DFT results

We ran r²SCAN+rVV10 on the reaction O-H* + Ru(tmm)(CO)3 → O-Ru(CO)3(tmm·H)* (Ru(tmm)(CO)3 = tricarbonyl(trimethylenemethane)ruthenium) at a full inhibitor layer of trimethoxy(propyl)silane (bound by Si(nPr)(OMe)3 + H* → SiC5H13O2* + CH4O; 2.0 per nm²), less one molecule per cell, on a-TiO2 with a surface OH coverage of 4.1 per nm² (1.46 nm² cell) (remark: one patch of a glass that a learned potential made) and found that its Bader charge of the reacting O atom at the transition state is -1.20 e, its Bader charge of the reacting H atom at the transition state is 0.60 e, its Bader charge of the reacting Ru atom at the transition state is 0.96 e and its Bader charge of the reacting C atom at the transition state is -0.13 e.
We ran rev-vdW-DF2//r²SCAN+rVV10 on the reaction O-H* + Ru(chd)(CO)3 → O-Ru(CO)3(chd·H)* (Ru(chd)(CO)3 = tricarbonyl(1,3-cyclohexadiene)ruthenium) on (0001) surface of β-Si3N4 with 6.0 OH and 6.0 NH groups per square nanometre (1.50 nm² cell) (remark: r2SCAN+rVV10 missed its lab check on barriers; a lower path may exist; the slab has a lower form) and found that its reaction barrier from the adsorbed state is 1.21 eV and its ETS relative to the separated reactants is 0.68 eV.
When the aqueous cleavage of the Si-N bond of Si(OSi(OH)3)(OH)2-NHSiH3 (a cluster model of nitride with silica on it) by F⁻ (3 further explicit waters, etchant at 1 mol/L, associative path) is calculated with ωB97M-V/SMD//B3LYP-D4 (remark: this method missed its lab check; ωB97M-V's Si-N barriers are far below those from measured etch rates), the Gibbs energy of activation at 25 °C taken as the largest increase from the reactants or any preceding minimum is 55.4 kJ mol⁻¹, the log10(k_Eyring/s⁻¹) per bond at 25 °C with 1 mol/L etchant is 3.1 and the log k2 (Eyring, per bond, k2 in M⁻¹ s⁻¹, 25 °C, infinite dilution) is 3.1.
When cleavage of hydrogen from surface-bound CHNH2, with CNH2 and H both staying adsorbed, on tetragonal MoSi2(112) terminated by silicon is calculated with harmonic transition-state theory on r²SCAN+rVV10//rev-vdW-DF2 (remark: the same calculation in rev-vdW-DF2 missed its lab check on barriers; the surface itself rearranges), the base-10 logarithm of the forward reaction rate constant in s⁻¹ at 200 °C is 3.7, the base-10 logarithm of the forward reaction rate constant in s⁻¹ at 300 °C is 5.5 and the base-10 logarithm of the forward reaction rate constant in s⁻¹ at 400 °C is 6.7.
When tetrakis(tert-butoxo)hafnium adsorbed on a full inhibitor layer of acetylacetone (enol) (bound by Hacac → C5H7O2* + ½ H2; 2.7 per nm²) on bare W(110) surface (1.48 nm² cell) is calculated with r²SCAN+rVV10 (remark: not checked against measurements), the molecular E_ads, negative for exothermic adsorption is -0.88 eV.
We ran r2SCAN on tetragonal (P42/nmc) ZrO2 with Sc on 12.5% of the cation sites and compensating vacancies on 3.12% of the O sites (stress-free, one quasi-random Zr28Sc4O62 cell) (remark: the same calculation in r2SCAN+rVV10 missed its lab check) and found that its mean static relative permittivity at constant strain is 41.6, its smallest principal component of the clamped static dielectric tensor is 21.3, its intermediate principal static κ at fixed strain is 44.9 and its greatest principal value of the static relative permittivity tensor at zero strain change is 58.7.
We ran rev-vdW-DF2 on the reaction NiCl2* → NiCl* + Cl* on Al/Ni-terminated NiAl(110) (remark: this method missed its lab check) and found that its activation barrier relative to the adsorbed reactant is 0.23 eV and its Ea,app (from the gas-phase reactant) is -2.87 eV.
When a single Ru adatom on θ-TaN(0001), with a full layer of NH in the places of the next N is calculated with rev-vdW-DF2 (remark: the same calculation in r2SCAN+rVV10 missed its lab check on barriers; the adatom is metastable, as it's lower once it enters or rearranges the surface; it may sink or react before it hops; it has partly or wholly broken a bond of the surface; an idealized termination), the Ed (hopping, easiest direction) is 0.985 eV.